We ran PBE on Al substituting for Si (site 5 of 11) in PbSi11 [P3m1] (1 in 44) (remark: doubtful: it includes the strain energy of another functional's geometry) and found that its substitution energy is 0.22 eV.

We ran PBE on Au substituting for Li in Li2Sn5 [P4/mbm] (1 in 8) (remark: doubtful: it includes the strain energy of another functional's geometry) and found that its substitution energy is 0.70 eV.